First-principles data

Task: estimate the HSE06-D3(BJ)//r²SCAN+rVV10 with a ωB97M-V cluster correction result for the reaction O-Ta(NMe2)3(OH)* + H2O → O-Ta(NMe2)2(OH)2* + HNMe2 (co-reactant's ligand exchange; following O-H* + Ta(NMe2)5 → O-Ta(NMe2)4* + HNMe2 and then O-Ta(NMe2)4* + H2O → O-Ta(NMe2)3(OH)* + HNMe2; the grafted Ta is bonded to one O of the surface) on (101) surface of α-cristobalite SiO2 with 4.9 Q³ silanols per nm² (in-plane supercell area of 1.63 nm²) (remark: r2SCAN+rVV10 missed its lab check on barriers).
Answer: energy barrier relative to the adsorbed reactants 0.57 eV, barrier height measured from the separated reactants -0.43 eV, E(TS) − E(adsorbed products) 1.17 eV and largest energy rise from any state to any later state along the reaction coordinate, including product desorption 1.00 eV